First-principles data

compound  system  method  remark  stretched Mo-Cl bond length in the TS geometry (bond breaking) [Å]  absolute value of the transition-state imaginary frequency, frozen slab [cm⁻¹]  total net Bader charge of the adsorbed species in the TS geometry [e]  E_ZPE(TS) − E_ZPE(IS) [eV]
MoO2Cl2* → MoO2Cl* + Cl* on Mo(321) already carrying 10.8 × 10¹⁴ O adatoms/cm²  supercell area of 1.11 nm²  rev-vdW-DF2  the layer rearranges into a higher form than its reference, and a lower one may exist; further bonds break past the saddle  2.53  40  -2.07  -0.02
MoCl5* → MoCl4* + Cl* on the Si-terminated tetragonal MoSi2(112) surface  -  rev-vdW-DF2  -  3.25  49  -1.87  -0.01